First-principles data

Calculations on the gas-phase dissociative electron attachment e⁻ + nPrNH2 → nPr + NH2⁻ (parent molecule: propylamine) with CCSD(T)//ωB97X-D3(BJ) (remark: not checked against measurements) yield a 0 K thermochemical limit for the reaction of 2.86 eV. With RPBE//rev-vdW-DF2, we obtain for the elementary step Al(C2H5)2Cl* + * → Al(C2H5)Cl* + C2H5* on Al-terminated Al3Ta(110) (remark: this method puts whole depositions too far uphill) a ΔE_rxn (species adsorbed separately) of 0.00 eV. Calculations on an isolated pair of neutral Li and Ru atoms (lowest electronic state found, relative to the separate atoms) with scalar-relativistic Hartree-Fock (remark: not checked against measurements) yield an interaction energy at a separation of 1.4 Å of 5.507 eV, an interaction energy at a separation of 1.5 Å of 3.950 eV, an interaction energy at a separation of 1.6 Å of 2.866 eV, an interaction energy at a separation of 1.8 Å of 1.478 eV and an interaction energy at a separation of 2 Å of 0.673 eV. With optB86b-vdW, we obtain for a bilayer of WSSe (S-W-Se from the bottom) in AbA AcA stacking (stacking sequence read from the bottom up, capital letters denote anions) (remark: not checked against measurements) a Δφ (electrostatic potential in vacuum, above minus below) of 1408.2 mV. Calculations on a surface Mo atom (bonded to 10 Mo, and to O and Mo of the adsorbate; level with the adsorbate-free surface's top heavy atom; one of 2 alike) beside reacted MoO2Cl2 (split into ClMo (on Mo), 2 × O (on Mo) and Cl (on Mo)) on pristine Mo(110) (coverage 0.89 × 10¹⁴ cm⁻²) with r2SCAN+rVV10 (remark: other products may be lower) yield a min. Mo-Mo bond distance of 2.62 Å, a longest Mo–Mo bond length of 3.30 Å, a Mo–O(ads) bond length of 2.10 Å and a Mo–Mo bond length to the adsorbate of 2.48 Å. Calculations on the gas-phase dissociation YCl2(OMe)⁺ → YCl(OMe)⁺ + Cl with ωB97M-V//ωB97X-D3(BJ) (remark: not checked against measurements) yield a reaction energy for dissociation at 0 K of 1.54 eV. With RPBE//rev-vdW-DF2, we obtain for the dissociation of adsorbed NH3 to adsorbed NH2 and H on Rh(111) with 1.3 preadsorbed acetylacetonate ligands per nm² (1.57 nm² cell, acac: acetylacetonate) an E_a from the adsorbed reactant of 1.53 eV and a reverse barrier referenced to the products adsorbed separately of 1.10 eV. Calculations on gaseous AlMe3(PMe3) (name: trimethyl(trimethylphosphine)aluminium) with ωB97M-V without VV10//ωB97X-D3(BJ) yield a net dipole moment of 5.24 D. Calculations on Ru(acac)(CO)2* dissociation on Ru(10-11) (forming Ru(CO)2* + acac*) (acac: acetylacetonate) with rev-vdW-DF2 (remark: this method puts whole depositions too far uphill) yield a ΔE_rxn (species adsorbed separately) of -0.56 eV. With DD-PBE0 on HSE06 geometries, we obtain for F on O's site next to F on O's site in α-quartz SiO2 in P3221 (charge +1, spin 1/2, about C1 symmetry, nucleus: F with 1 Si at 1.59 Å, part of the defect, 2.68 Å from the atom with the most spin) (remark: this charge is never the stable one) a ¹⁹F isotropic hyperfine interaction A_iso of 526 MHz, a ¹⁹F dipolar hyperfine coupling T (A∥ = A_iso + 2T) of 170 MHz and a net unpaired spin inside the atomic Voronoi polyhedron of 0.107 electrons. Calculations on a single Mo adatom on fcc Co(100) with transition-state theory on RPBE (remark: the same calculation in r2SCAN+rVV10 missed its lab check on barriers) yield an adatom hop rate per path along the easy diffusion direction at 25 °C of 6.9 s⁻¹, an adatom hop rate per path along the easy diffusion direction at 100 °C of 1400 s⁻¹, an adatom hop rate per path along the easy diffusion direction at 250 °C of 600000 s⁻¹ and an adatom hop rate per path along the easy diffusion direction at 400 °C of 1.7e+07 s⁻¹. With RPBE//rev-vdW-DF2, we obtain for TiF4 on a C54 TiSi2(131) surface terminated by both Si and Ti atoms (indexed with a < b < c) (remark: the same calculation in rev-vdW-DF2 missed its lab check on binding energies; some starts fell apart, so it may be short-lived) a ΔG_ads (harmonic approximation, 200 °C, 10 Pa) of -0.33 eV, a ΔG_ads (harmonic approximation, 300 °C, 10 Pa) of -0.08 eV and a ΔG_ads (harmonic approximation, 400 °C, 10 Pa) of 0.17 eV. Calculations on the reaction Et2S → C4H9S* + H* (by C-H scission; Et2S = diethyl sulfide) on bare Cu(111) surface (10 Pa gas pressure, 0.88 nm² cell) with transition-state theory on rev-vdW-DF2//r2SCAN+rVV10 (remark: this method missed its lab check on sticking probabilities) yield an Arrhenius activation energy of the surface reaction starting from the adsorbed state at 250 °C of 1.27 eV, a base-10 logarithm of the unimolecular rate constant from the adsorbed state in s⁻¹ at 250 °C of 0.6, a common logarithm of the rate coefficient for the reverse process (per second) at 250 °C of 6.6 and a lg of the reactive collision probability at the surface at 250 °C of -7.7. With r2SCAN+rVV10, we obtain for wurtzite GaN with 16.7% Zn and 16.7% Hf on the cation sublattice ((0001) growth plane, +2% biaxial strain, disorder represented by a single quasi-random Ga32Zn8Hf8N48 supercell) (remark: not checked against measurements) a c-axis longitudinal acoustic velocity with piezoelectric stiffening of 6.28 km s⁻¹. Calculations on the gas-phase dissociative ionization e⁻ + HfH(NMe2)3 → Hf(NMe2)3 + H⁺ + 2 e⁻ with ωB97M-V//ωB97X-D3(BJ) (remark: not checked against measurements) yield a 0 K thermochemical limit for the reaction of 17.09 eV. Calculations on a C atom (bonded to 2 O and C, and to O of the surface) of intact adsorbed acetic acid on clean monoclinic HfO2(001) surface (coverage 0.95 × 10¹⁴ cm⁻²) with r2SCAN ΔSCF on r2SCAN+rVV10 geometries (remark: its lab check passed, but had no case like this; the surface is metastable, as it has a lower form; at best metastable, as a reacted form is lower; a bond of the surface opens) yield a C 1s core-electron binding energy (CEBE) from the adsorbate-free substrate's vacuum level on a scale anchored to one measured line of 295.17 eV. With r2SCAN on HSE06 geometries, we obtain for As on Si's site next to a vacancy of C in 4H-SiC in P63mc (4H polytype, charge 0, spin 1/2, on the hexagonal site of Si and the quasi-cubic site of C, about Cs symmetry, nucleus: Si with 3 C at 1.87 to 1.98 Å, 3.04 Å from the atom with the most spin, mean of 2 alike) (remark: the isotropic part lacks core polarization) an isotropic hyperfine interaction with the ²⁹Si nucleus of -32.3 MHz and an anisotropic part b of the silicon-29 hyperfine interaction (where A∥ = a + 2b) of -6.27 MHz. Calculations on wurtzite-structure Al0.75Sc0.25N with 8.33% of its cation sites occupied by Y ((0001) growth plane, -3% biaxial strain, disorder represented by a single quasi-random Al32Sc12Y4N48 supercell) with r2SCAN+rVV10 (remark: this method missed its lab check) yield an electronic dielectric constant in the basal plane of 5.03 and an out-of-plane optical dielectric constant (parallel to c) of 5.19. With r2SCAN+rVV10, we obtain for Hf0.5Zr0.5O2, tetragonal, S.G. P42/nmc, 6.25% of cation sites occupied by Ce (in-plane lattice fixed to the polar phase's (111) plane at +1% biaxial strain, most stable orientation of this phase, one Hf15Zr15Ce2O64 special quasirandom structure) (remark: not checked against measurements) an average ion-clamped dielectric constant ε_∞ of 5.06. With detailed balance with unit sticking on r2SCAN+rVV10//rev-vdW-DF2, we obtain for the C2H4/Pt(111) adsorption system (remark: the same calculation in rev-vdW-DF2 missed its lab check on binding energies) a log10(k_des/s⁻¹) at 200 °C of -1.2, a log10(k_des/s⁻¹) at 300 °C of 1.9 and a log10(k_des/s⁻¹) at 400 °C of 4.1. With ωB97X-D3(BJ), we obtain for gaseous CF2Br2⁻ (doublet, anion of: dibromodifluoromethane) a F–C–F valence angle of 106 °. Calculations on the first intermediate in the aqueous cleavage of the Si-Si bond of Si(SiH3)(OH)F-SiH3 (a cluster model of silicon) by HF (3 further explicit waters, etchant at 1 mol/L, associative path; at this point: adduct) with B3LYP-D4/C-PCM yield a d(Si–Si) for the bond to the leaving group of 2.356 Å. Calculations on the transition state of the gas-phase abstraction Ga(C2H5)3 + H → Ga(CH3CH)(C2H5)2 + H2 (doublet path) with ωB97X-D3(BJ) yield an imaginary-mode wavenumber (magnitude) of 1375 1/cm, an overall charge on the first reactant's atoms by Hirshfeld (stockholder) partitioning of 0.04 e and a total spin population on the atoms of the first reactant of 0.54. With r²SCAN, we obtain for Cu migration by the interstitial mechanism in β-Ga2O3 in C2/m (path: the lowest for long-range travel along one line, charge +2) (remark: not checked against measurements) a migration energy ΔE_m of 0.20 eV. With HSE, we obtain for hexagonal ScBe5 intermetallic in #191 (at the r2SCAN equilibrium geometry) an areal ballistic conductance for transport normal to the (0001) plane of 0.579 ×10¹⁵ S/m², an areal ballistic conductance for transport normal to the (10-10) plane of 0.593 ×10¹⁵ S/m², an areal ballistic conductance for transport normal to the (11-20) plane of 0.618 ×10¹⁵ S/m² and an areal ballistic conductance for transport normal to the (10-11) plane of 0.650 ×10¹⁵ S/m². Calculations on OH/NH-terminated β-Si3N4(0001) (6.0/6.0 per nm²) after swapping 2.0 OH per nm² for F (surface area of 1.50 nm² per cell) with RPBE//r2SCAN+rVV10 (remark: the starting surface has a lower form) yield a change in vacuum level on surface modification, aligned to the potential in the slab interior of -0.13 eV. Calculations on an In atom (bonded to 5 O; 3.27 Å from the defect) at interstitial H (charge -1; as H on metal; nearest metals Ga at 1.6 Å, Ga at 2.1 Å, Zn at 3.3 Å, In at 3.3 Å and Ga at 3.3 Å) in InGaZnO4 (amorphous) with LAK on r2SCAN geometries (remark: such values missed their lab check, which had only other elements; a learned potential made the glass; usually not the lowest form at this charge) yield a nuclear quadrupole interaction constant C_Q(¹¹⁵In) of 279 MHz. Calculations on Ni on Al's site paired with one Al vacancy in Ni2Al3 in P-3m1 with PBEsol + transition-state theory with r2SCAN vibrations (remark: the same calculation in r2SCAN missed its lab check on diffusion in compounds; its lowest form is Ni vacancy plus 2 × Ni on Al's site; a lower path may exist) yield a log₁₀(D_d / cm² s⁻¹) of the defect itself at 300 °C, perpendicular to the c axis of -15.9. Calculations on Al-site Pt in wurtzite aluminum nitride in #186 with r²SCAN yield a Bader charge on Pt for defect charge state q = +3 of 1.21 e, a Bader charge on Pt for defect charge state q = +2 of 1.04 e, a Bader charge on Pt for defect charge state q = +1 of 0.85 e, a Bader charge on Pt for defect charge state q = 0 of 0.64 e, a Bader charge on Pt for defect charge state q = -1 of 0.33 e and a Bader charge on Pt for defect charge state q = -2 of -0.13 e. Calculations on N on Si's site at the 90° Shockley partial in Si in Fd-3m (Burgers vector 1/6⟨112⟩, line along ⟨110⟩, glide plane (111), core structure: glide set, with the double-period reconstruction, one defect per 15.4 Å of line) with HSE06 on r2SCAN geometries (remark: the same calculation in r2SCAN missed its lab check) yield a segregation energy to the dislocation with E_F at VBM + 0.09 eV, sign chosen so that positive means attraction of 1.26 eV and a segregation energy to the dislocation with E_F at VBM + 0.97 eV, sign chosen so that positive means attraction of 1.51 eV. Calculations on charge-compensated Ba-doped tetragonal Hf0.5Zr0.5O2 (P42/nmc) with Ba on 3.12% of cation sites and vacancies on 1.56% of O sites (σ = 0, single SQS configuration, Zr16Hf15BaO63) with r2SCAN+rVV10 (remark: not checked against measurements; the tetragonal cell is distorted, and is tetragonal only on average) yield a min(a_pc, b_pc, c_pc) of 5.110 Å, an intermediate edge length of the pseudocubic cell of 5.112 Å and a maximum pseudocubic lattice parameter of 5.152 Å. With r²SCAN, we obtain for an unsupported nanowire of diameter 0.8 nm with its axis along [100], made of cubic scandium trialuminide (Al3Sc) in #221 (Al9Sc3 per period, 12 atoms in total) a N_broken/N_bulk for bonds no longer than 3.47 Å in the ideal cut of 36 % and a ratio of undercoordinated to total atoms N_uc/N_tot for the ideal bulk truncation of 100 %.